{"formula": "Cd2ZnS2Se", "sg": "No. 156", "case": "ε_[11-20] = +1.2%, uniaxial", "xc": "GGA-PBE", "remark": "doubtful", "total (electronic + ionic) dielectric constant": 11}
{"formula": "β-NaS", "sg": "No. 194", "case": "+3% biaxial (11-20) strain at constant perpendicular cell length", "xc": "GGA-PBEsol", "remark": "doubtful", "total (electronic + ionic) dielectric constant": 9}